formula; symmetry; system; functional; remark; result; lab value
CdY₄As₄S; R3m, rhombohedral; (11-20) surface plane, 9.0 Å film; PBE; -; EA 3.31 eV; -
SnSiO₄; I-4, tetragonal; (100) surface plane, 8.0 Å film; PBE; -; E_vac − E_VBM 8.37 eV; -
α-quartz silicon(IV) oxide; P3₂21, trigonal; (0001) surface plane, 9.2 Å film; r2SCAN+rVV10; doubtful: it includes the strain energy of another functional's geometry; E_surf 2.60 J/m^2; SiO2 (quartz, P3121): mean surface energy 0.78 J/m² (powder)
Mn₂CsP₂; I4/mmm, tetragonal; (101) surface plane, 7.4 Å film; LDA; -; magnetization M 0.97 Bohr magnetons per atom; -
Ti₂Zr₂CN₃; R3m, rhombohedral; neutral missing titanium atom (V_Ti) (next to 6 N), 32-atom cell, from the pure elements; PBEsol; -; E_f 4.13 eV; -
rutile VO2; P42/mnm; -; PW91; -; DOS near EF (about ±0.2 eV) 0.801 states/eV per atom; -
Al2AsSb; P-4m2; (100) surface, 19.1 Å film; revTPSS; -; computed direct band gap 1.161 eV; -
AlInPSb; R3m, rhombohedral; (11-20) surface plane, 4.2 Å film; SevenNet-l3i5 (machine-learned potential); -; E_surf 0.34 J/m^2; -
LiNaSe₂; P3m1, trigonal; -; revPBE; -; effective mass of electrons 0.21 m₀; -
HgCdSSe; P3m1, trigonal; (11-20) surface plane, 8.4 Å film; PBE; -; EA 4.33 eV; -
wurtzite gallium mononitride; -; (10-10) surface plane, 5.5 Å film; PBE0@PBE; -; computed direct band gap 3.882 eV; bulk GaN (P63mc): band gap 3.39 eV (300 K)
GaIn₂P₂As; Imm2, orthorhombic; (010) surface plane, 12.2 Å film; r2SCAN; doubtful: it includes the strain energy of another functional's geometry; E_surf 0.75 J/m^2; -
chalcopyrite zinc germanium diarsenide; -; -; r2SCAN; -; "computed widest band gap in the vicinity of the Fermi level 0.584 eV; computed E_LUMO − E_HOMO 0.584 eV"; band gap 1.15 eV (chalcopyrite, 300 K)
thenardite (disodium sulfate); Fddd, orthorhombic; neutral missing sodium atom (V_Na), 42-atom cell, from the pure elements; r2SCAN; -; E_f 5.19 eV; -
Sn₂SiS₄; P2₁/c, monoclinic; substitutional gold impurity at the tin site (Au_Sn) (3-fold site), 1 in 8; LDA; doubtful: it includes the strain energy of another functional's geometry; substitution energy 2.63 eV; -
D023 zirconium trialuminide; -; (100) surface plane, 10.0 Å film; PBEsol; -; work function 4.32 eV; ZrAl3 (phase not stated): work function 3.31 eV (1400 K, approximate)
GaMnGe; P4/nmm, tetragonal; -; PBE; -; "DOS near EF (about ±0.2 eV) 0.594 states/eV per atom; max. atomic spin moment ms 1.907 μB"; ordered moment 1.66 μB (Cu2Sb type, for Mn, M(I) site)
MoWS₃Se; Cm, monoclinic; neutral missing molybdenum atom (V_Mo), 36-atom cell, from the pure elements; r2SCAN+rVV10; doubtful: it includes the strain energy of another functional's geometry; E_f 6.70 eV; -
Sn₄Ge₂Se₃Te₃; P3m1, trigonal; neutral missing tellurium atom (V_Te) (site 3 of 3), 36-atom cell; r2SCAN; -; "computed widest band gap in the vicinity of the Fermi level 0.251 eV; computed E_LUMO − E_HOMO 0.251 eV"; -
Sn₃Pt₂; P6₃/mmc, hexagonal; substitutional bismuth impurity at the tin site (Bi_Sn) (6-fold site), 5.56% Bi; PBEsol; -; DOS near EF (about ±0.4 eV) 0.329 states/eV per atom; -
Sn₂Tl₃CsCl₁₂; P-4m2, tetragonal; -; r2SCAN+rVV10; -; effective mass of electrons 0.46 m₀; -
Al₂LiNaSe₄; C222₁, orthorhombic; (100) surface plane, 9.1 Å film; PET-OMAD-S (machine-learned potential); -; E_surf 0.93 J/m^2; -
3R-TaS2; R3m; -; SCAN; -; "DOS near EF (about ±0.2 eV) 0.711 states/eV per atom; mean Fermi speed 2.832 10⁵ m/s"; -
SnSTe; P3m1, trigonal; two-dimensional (2D) nanosheet, 4 layers; PBEsol+D3; -; DOS near EF (about ±0.2 eV) 0.333 states/eV per atom; -
orthorhombic magnesium silicon nitride; -; -; PBE; doubtful: it includes the strain energy of another functional's geometry; formation energy -1.18 eV atom⁻¹; -
TaC; -; (001) film, about 11 Å thick, with Zr for the outermost Ta; PBEsol; -; computed energy band gap 0.00 eV; -
Al₄P₃As; R3m, rhombohedral; (11-20) surface plane, 5.9 Å film; SevenNet-l3i5 (machine-learned potential); -; E_surf 0.88 J/m^2; -
Sn₂TiHfO₈; Imm2, orthorhombic; -; MACE-MPA-0+D3(BJ) (machine-learned potential); -; "shear modulus (VRH average) 89.84 GPa; Hill Young's modulus EH 233.8 GPa; highest phonon frequency at q = 0 for the cell used in the calculation 762.4 cm⁻¹; energy of mixing ΔE_mix (reference states: HfTi₃O₈ and HfSn₃O₈, both in space group Immm) 22.38 meV/atom; Poisson's ratio (Hill) 0.301; longitudinal sound velocity vl (polycrystalline) 6.796 km/s"; -
InScSi₂O₇; C2, monoclinic; -; PBE; -; "unit cell dimension a 6.649 Å; lattice parameter b 8.673 Å; c lattice constant 4.751 Å; mass density 4.078 g/cc; mean nearest-neighbor separation 1.729 Å; conventional-cell β 102.9 °"; -
niobium(IV) sulfide; -; neutral missing sulfur atom (V_S) in a sheet, 36-atom cell; PBEsol; -; "thickness d from the bottommost to the topmost atom 3.178 Å; average outward displacement of the defect's nearest neighbors 0.232 Å; maximum host-atom displacement 0.540 Å"; -
CrB-type YGe; Cmcm, orthorhombic; (010) surface plane, 10.8 Å film; SevenNet-l3i5 (machine-learned potential); -; E_surf 0.67 J/m^2; -
Au₂Pt₂ZrLu; Cm, monoclinic; -; SevenNet-l3i5 (machine-learned potential); -; volume per atom 19.1 A^3/atom; -